Simulation summary

When Cd2SeTe [Pmc21] is calculated with evGW0@PBEsol, the calculated width of the largest electronic gap close to E_F is 1.060 eV and the calculated gap between the highest occupied and lowest unoccupied levels is 1.060 eV.
When an Au substitutional on Cd (Au_Cd) in Cd₂Zn₂SeTe₃ [P-4m2] (1 in 8) is calculated with HSE06, the calculated width of the largest electronic gap close to E_F is 1.202 eV and the calculated gap between the highest occupied and lowest unoccupied levels is 0.000 eV.
When a S substitutional on O (S_O) (4-fold site) in perovskite LaInO₃ (1 in 24) is calculated with r2SCAN, the calculated width of the largest electronic gap close to E_F is 3.223 eV and the calculated gap between the highest occupied and lowest unoccupied levels is 3.223 eV.
We ran DD-PBE0 on a Zn substitutional on Si (Zn_Si) in β-Y₂Si₂O₇ (1 in 6) and found that its calculated width of the largest electronic gap close to E_F is 3.563 eV, its calculated gap between the highest occupied and lowest unoccupied levels is 3.319 eV, its total spin magnetic moment of the cell is 2 μB and its largest single-site spin moment (m_max) is 0.839 μB.
Experimentally, CuAlS2 (I-42d) has a band gap of 3.49 eV (chalcopyrite). When chalcopyrite CuAlS₂ [I-42d] is calculated with HSE06, the calculated width of the largest electronic gap close to E_F is 3.188 eV and the calculated gap between the highest occupied and lowest unoccupied levels is 3.188 eV.
When Rb₂AgCl₇ [C2/m] is calculated with r2SCAN, the calculated width of the largest electronic gap close to E_F is 1.604 eV and the calculated gap between the highest occupied and lowest unoccupied levels is 0.822 eV.
We ran PBEsol on a Ni substitutional on Cu (Ni_Cu) in Ba₂CuO₂F [R-3m] (1 in 7) (remark: doubtful) and found that its calculated width of the largest electronic gap close to E_F is 1.304 eV.
We ran rVV10 on a neutral vacant I site (Va_I) in Ca₂PbI₆ [P-31m] (27-atom cell) and found that its calculated width of the largest electronic gap close to E_F is 1.835 eV and its calculated gap between the highest occupied and lowest unoccupied levels is 0.499 eV.
When a neutral vacant Al site (Va_Al) (site 1 of 2) in YInAl₂N₄ [I-4] (40-atom cell) is calculated with mBEEF, the calculated width of the largest electronic gap close to E_F is 1.035 eV and the calculated gap between the highest occupied and lowest unoccupied levels is 0.341 eV.
We ran optB88-vdW on a neutral vacant Sc site (Va_Sc) (site 1 of 3) in MgSc₆HfN₈ [C2/m] (48-atom cell) and found that its calculated width of the largest electronic gap close to E_F is 0.743 eV and its calculated gap between the highest occupied and lowest unoccupied levels is 0.000 eV.
We ran vdW-DF-cx on a neutral Li vacancy (site 2 of 3) in Li3BiO4 [P2/c] (32-atom cell) and found that its calculated width of the largest electronic gap close to E_F is 1.573 eV and its calculated gap between the highest occupied and lowest unoccupied levels is 0.000 eV.
We ran HSE06 on an As substitutional on N (As_N) (next to 3 Ga and 1 Mg) in MgGa₂SnN₄ [Pm] (1 in 16) and found that its calculated width of the largest electronic gap close to E_F is 1.614 eV and its calculated gap between the highest occupied and lowest unoccupied levels is 1.614 eV.
When a neutral vacant I site (Va_I) (site 1 of 2) in Na₂TlBiI₆ [R3] (30-atom cell) is calculated with r²SCAN+D3(BJ), the calculated width of the largest electronic gap close to E_F is 1.119 eV and the calculated gap between the highest occupied and lowest unoccupied levels is 1.119 eV.
We ran HSE06 on a Ga substitutional on In (Ga_In) (next to 3 As and 1 P) in In₂Al₄P₃As₃ [P3m1] (1 in 8) and found that its calculated width of the largest electronic gap close to E_F is 1.774 eV and its calculated gap between the highest occupied and lowest unoccupied levels is 1.774 eV.
When a neutral vacant O site (Va_O) (site 2 of 8) in Cd₄Sn₅GeO₁₆ [P-1] (52-atom cell) is calculated with PBEsol (remark: doubtful: the cell isn't fully relaxed), the calculated width of the largest electronic gap close to E_F is 1.370 eV and the calculated gap between the highest occupied and lowest unoccupied levels is 1.370 eV.
We ran SOGGA on a Bi substitutional on Y (Bi_Y) (site 2 of 2) in Y₂MnSnO₆ [R3] (1 in 8) and found that its calculated width of the largest electronic gap close to E_F is 1.144 eV and its calculated gap between the highest occupied and lowest unoccupied levels is 1.144 eV.
We ran HSE06 on Sb substituting for Te (next to 4 Cd) in MgCd5Te6 [P2] (1 in 12) and found that its calculated width of the largest electronic gap close to E_F is 1.478 eV and its calculated gap between the highest occupied and lowest unoccupied levels is 0.000 eV.
We ran DD-RSH-CAM on a Si substitutional on P (Si_P) in Rb₂Mg₃GeP₄ [C222] (1 in 16) and found that its calculated width of the largest electronic gap close to E_F is 1.320 eV, its calculated gap between the highest occupied and lowest unoccupied levels is 1.320 eV, its total spin magnetic moment of the cell is 1 μB and its largest single-site spin moment (m_max) is 0.202 μB.
We ran DD-RSH-CAM on SrBi2Al2O7 [R32] and found that its calculated width of the largest electronic gap close to E_F is 6.050 eV and its calculated gap between the highest occupied and lowest unoccupied levels is 6.050 eV.
In experiments on undoped Y2O3 (Ia-3), the band gap is 5.6 eV (approximate). When a Ba substitutional on Y (Ba_Y) (site 1 of 2) in bixbyite Y₂O₃ (1 in 16) is calculated with HSE06, the calculated width of the largest electronic gap close to E_F is 5.271 eV, the calculated gap between the highest occupied and lowest unoccupied levels is 0.000 eV, the total spin magnetic moment of the cell is 1 μB and the largest single-site spin moment (m_max) is 0.094 μB.
We ran DD-PBE0 on Mg₂PbF₆ [P-31m] and found that its calculated width of the largest electronic gap close to E_F is 8.873 eV and its calculated gap between the highest occupied and lowest unoccupied levels is 8.873 eV.
We ran LDA on a neutral Ga-on-Te antisite (Ga_Te) in MnGa₂S₃Te [P1] (35-atom cell) and found that its calculated width of the largest electronic gap close to E_F is 0.506 eV and its calculated gap between the highest occupied and lowest unoccupied levels is 0.506 eV.
We ran DD-r²SCANH on Na₂LaSbTe₄ [P2/m] and found that its calculated width of the largest electronic gap close to E_F is 1.483 eV and its calculated gap between the highest occupied and lowest unoccupied levels is 1.483 eV.
When Cd₂HgSe₂Te [Cm] is calculated with HSE06, the calculated width of the largest electronic gap close to E_F is 0.766 eV and the calculated gap between the highest occupied and lowest unoccupied levels is 0.766 eV.